Calculated properties

crystal & symmetry & case & theory & remark & result \\
\hline
Sb2AsSe2 & C2/m & hole carriers & r2SCAN with spin–orbit coupling & The undoped crystal's own electrons and holes change the coefficient by 10 μV/K or more up to 10¹⁹ per cm³ at 300 K, up to 10¹⁹ at 600 K and up to 10²⁰ at 900 K, and the second set's often at heavier doping and lower temperature too. Those values, of which some even have their sign reversed, hang on the gap, and on giving electrons and holes the same relaxation time. r2SCAN usually makes a gap too narrow. HSE06 gives these bands a gap of 0.29 eV & Seebeck coefficient (1e+18 cm⁻³ doping, 300 K) 32 μV K⁻¹; Seebeck coefficient (1e+19 cm⁻³ doping, 300 K) 198 μV K⁻¹; Seebeck coefficient (1e+20 cm⁻³ doping, 300 K) 72 μV K⁻¹; Seebeck coefficient (1e+21 cm⁻³ doping, 300 K) 23 μV K⁻¹ \\
Bi2TeSe2 & R3m & - & r2SCAN+rVV10 & - & rms atomic displacement of bismuth per Cartesian direction at 0 K 0.038 Å; rms atomic displacement of tellurium per Cartesian direction at 0 K 0.041 Å; rms atomic displacement of selenium per Cartesian direction at 0 K 0.046 Å \\
HfTi2N3 & Immm & - & DFT (r2SCAN) & - & Ti–N nearest-neighbor distance 2.12 Å; Hf–N nearest-neighbor distance 2.17 Å \\
CuGeAsTe & R3m & - & PBEsol with spin–orbit coupling & - & energy of the highest-frequency phonon mode 30 meV \\
BaPd2P4 & I4/mmm & conduction electrons & HSE06 with spin–orbit coupling & - & Seebeck coefficient (1e+18 cm⁻³ doping, 600 K) 37 μV K⁻¹; Seebeck coefficient (1e+19 cm⁻³ doping, 600 K) 37 μV K⁻¹; Seebeck coefficient (1e+20 cm⁻³ doping, 600 K) 37 μV K⁻¹; Seebeck coefficient (1e+21 cm⁻³ doping, 600 K) -10 μV K⁻¹ \\
CaSnIrO6 & P-31c & at 300 K & DFT (r2SCAN) & - & cubic anharmonic force as a percentage of the harmonic force at classical thermal displacements 15; percentage share of four-phonon interactions in the scattering of heat-conducting phonons 4; coherence contribution to lattice thermal conductivity in percent 3 \\
Ba(ClO4)2 & Fddd & conduction electrons & HSE06 with spin–orbit coupling & - & Seebeck coefficient (1e+18 cm⁻³ doping, 300 K) -427 μV K⁻¹; Seebeck coefficient (1e+19 cm⁻³ doping, 300 K) -238 μV K⁻¹; Seebeck coefficient (1e+20 cm⁻³ doping, 300 K) -125 μV K⁻¹; Seebeck coefficient (1e+21 cm⁻³ doping, 300 K) -114 μV K⁻¹ \\
C4H10N2O10Zn & C2/c & - & r2SCAN+rVV10 & - & average phonon frequency of the N atoms 930 1/cm; average phonon frequency of the H atoms 1732 1/cm; average phonon frequency of the Zn atoms 167 1/cm; average phonon frequency of the C atoms 876 1/cm; average phonon frequency of the O atoms 485 1/cm \\
Ta3AlC2 MAX phase & - & - & HSE06 with spin–orbit coupling & - & undoped electrical conductivity over relaxation time at 300 K 24 ×10¹⁸ per Ω m s; undoped electrical conductivity over relaxation time at 600 K 33 ×10¹⁸ per Ω m s; undoped electrical conductivity over relaxation time at 900 K 45 ×10¹⁸ per Ω m s \\
Zn2SeS & R3m & - & DFT (r2SCAN) & - & Δa/a (%) per 1% ΔV/V 0.34; percent expansion of the c axis for 1% volume expansion 0.33 \\
Cu2MoO4 & Fddd & - & DFT (r2SCAN) & - & electronic dielectric constant 5.67; ε_ion 2.47; index of refraction 2.38; birefringence 0.099; normal-incidence reflectance below the band gap 0.167; electronic dipole polarizability 14.9 Å³ per formula unit \\
Sc5Si3 & P63/mcm & - & DFT (r2SCAN) & - & rms atomic displacement of scandium per Cartesian direction at 0 K 0.046 Å; rms atomic displacement of silicon per Cartesian direction at 0 K 0.052 Å \\